Computed values

1. Ru4Co3 (R-3m): DFT-PBE DOS near E_F (about ±0.2 eV) 1.391 states/eV per atom, spin polarization ratio near the Fermi energy -4.53 %, largest local magnetic moment (spin contribution) 0.949 Bohr magnetons
2. orthorhombic NbO₄Ru (Cmmm), with the lattice vectors of VNbO₄: DFT-PBEsol DOS near E_F (about ±0.2 eV) 0.541 states/eV per atom, spin polarization ratio near the Fermi energy -33.46 %, largest local magnetic moment (spin contribution) 0.679 Bohr magnetons
3. monoclinic Al₃Au₂Co₂In₃ (Pm), biaxially strained by +2.4% in the (001) plane: DFT (LDA) DOS near E_F (about ±0.2 eV) 0.334 states/eV per atom, ΔE vs. the undeformed cell 10.23 meV per atom, mean in-plane stress σ_∥ (positive = tensile) 4.125 GPa
4. orthorhombic Co₂Ni₃RuSi₃ (Amm2): RPBE DOS near E_F (about ±0.2 eV) 0.729 states/eV per atom
5. S₂Ta, sheet: DFT-PBE DOS near E_F (about ±0.2 eV) 0.758 states/eV per atom
6. orthorhombic PdPtSi₂ (Pmn2₁), uniaxially strained by -3% along [010]: DFT-PBE DOS near E_F (about ±0.2 eV) 0.246 states/eV per atom
7. Pt4Pd2Si3 (Amm2), +2.25% shear strain between [010] and [100]: rev-vdW-DF2 DOS near E_F (about ±0.2 eV) 0.231 states/eV per atom
8. LaZn5 (P6/mmm), -1.6% biaxial strain in the (0001) plane: DFT-PBEsol DOS near E_F (about ±0.2 eV) 0.366 states/eV per atom, mean in-plane stress σ_∥ (positive = tensile) -2.684 GPa